{"formula": "one Sn atom on free-standing pristine monolayer h-BN", "case": "where it lands, in a periodic sheet of 72 atoms", "xc": "HSE06+rVV10 on r2SCAN+rVV10 geometries", "highest occupied level relative to vacuum on the atom side [eV]": -4.31, "LUMO energy relative to the vacuum level on the atom's side [eV]": -2.21}
{"formula": "clean (10-10)-oriented AlN surface", "case": "surface N atom (bonded to 4 Al; 0.1 Å below the adsorbate-free surface's top heavy atom) beside reacted SF6 (split into F3S (on N) and 3 × F (on Al)), adsorption density 1.08 nm⁻²", "xc": "r2SCAN+rVV10", "remark": "other products may be lower", "minimum bond distance r_min(N–Al) [angstrom]": 1.85, "maximum N–Al bond length [angstrom]": 1.92}